Co2Pt3 (I4/mmm) was studied in r2SCAN, where its density of states within about 0.4 eV of the Fermi level equals 0.787 states/eV per atom, its spin polarisation near the Fermi level equals -57.63 % and its largest spin moment on one atom equals 2.176 μB.
Within vdW-DF2, Cs2RbTcO4 (I-42m) (remark: doubtful: it includes the strain energy of another functional's geometry) is found to have a formation energy of -1.89 eV per atom.